Computed values

r2SCAN meta-GGA run on amorphous oxide with a metal composition of In:Ga:Zn = 2:1:3, O atom (bonded to 1 Ga and 3 Zn; 3.50 Å from the defect) at interstitial H (charge -1; as a hydroxyl; nearest metals Zn at 2.2 Å, In at 2.4 Å, In at 2.6 Å, Zn at 2.7 Å and Zn at 2.8 Å) (remark: not checked against measurements; a learned potential made the glass; it may ionize in a larger cell; metals trap two of the electrons, and in HSE06 such forms are almost never as stable as charge +1; without the cell's charged background, about 0.2 eV higher per unit of positive charge; with the core hole its sign may differ) finished: O 1s BE shift (initial state only) vs. mean O BE of the defect-free film = -0.17 eV, initial-state ΔBE(O 1s) vs. the same atom without the defect = -0.04 eV
CCSD(T)//ωB97X-D3(BJ) run on gas-phase dissociation TaEtCl3 → TaEtCl2 + Cl (remark: not checked against measurements; a ground state's spin is unsure) finished: D_0 = 4.63 eV